Calculated properties

cubic NaBr (110) on a rhombohedral NaErS2 (10-14) substrate | r2SCAN+rVV10 with HSE06 band edges (remark: 4f levels left out) | valence band discontinuity ΔE_v (positive if higher in NaBr) -1.44 eV | conduction band discontinuity ΔE_c (positive if higher in NaBr) 0.763 eV
ZrHf3Mg2Ca2O12 (P41) | r²SCAN | atomic volume 12.1 Å3/atom
monoclinic CuAl (11-2)/zinc-blende AlSb (110) interface | r2SCAN+rVV10 | minimum interfacial distance 2.53 Å | interfacial dipole shift -0.0941 eV
hexagonal ZnO (10-10)/rhombohedral Al2O3 (01-12) interface | r2SCAN+rVV10 | ideal work of separation (W_sep) 1.39 J m⁻² | minimum interfacial distance 1.86 Å | interfacial dipole shift 0.360 eV